Task: estimate the PBEsol result for Al2Cd2Ga (P2/m, monoclinic).
Answer: lowest zone-center optical phonon frequency (negative if imaginary) -28.85 cm^-1

Task: estimate the HSE06 result for Ce3Tl3Se2STe3 (Cm).
Answer: computed band gap E_g 1.95 eV

Task: estimate the LDA result for KRbCl2F2 (Cmcm) (remark: doubtful: it includes the strain energy of another functional's geometry).
Answer: E_form -2.03 eV atom⁻¹

Q: What does PBEsol give for GeInLu2 (Amm2, orthorhombic) (remark: without LO-TO splitting)?
A: The maximum zone-center phonon frequency (no LO-TO splitting) is 189 cm^-1.

Q: What does BEEF-vdW give for Al4GaP5 (I-4, tetragonal) (+1.6% equibiaxial strain in (001))?
A: The computed band gap E_g is 1.70 eV.

Task: estimate the BLYP+D3(BJ) result for AsBiSe3 (R3m, rhombohedral).
Answer: E_form -0.27 eV atom⁻¹

Q: What does r2SCAN give for IrO8W3 (Immm, orthorhombic)?
A: The E_form is -1.74 eV atom⁻¹.

Q: What does HISS+SOC give for MoRhRu5W (Amm2, orthorhombic)?
A: The D(E) averaged from about 0.2 eV below to about 0.2 eV above E_F is 0.521 states/eV per atom.

Q: What does WC give for Ca6Se3Te2 (C2/m, monoclinic) (remark: doubtful: the gap is so narrow that the bands may be inverted)?
A: The hole conductivity effective mass (directional harmonic mean) is 1.410 mₑ.

Task: estimate the r2SCAN+rVV10 result for Ni3In2Se2 (R-3m) (-2.25% biaxial strain in the (11-20) plane).
Answer: D(E) averaged from about 0.2 eV below to about 0.2 eV above E_F 0.476 states/eV per atom, elastic strain energy 8.407 meV/atom and mean in-plane stress σ_∥ (positive = tensile) -3.629 GPa

Task: estimate the HSE06 result for WPd3 (P63/mmc).
Answer: cell volume per atom 14.7 Å3/atom

Task: estimate the PET-OMAD-S (machine-learned potential) result for Al2C2Hf3Zr (P3m1, trigonal).
Answer: elastic stiffness c44 90.23 GPa, Poisson's ratio from the Hill-averaged bulk and shear moduli 0.213, isotropic aggregate V_P 5.219 km/s, v_t (polycrystal) 3.151 km/s and Debye temperature from elastic wave velocities 408.0 K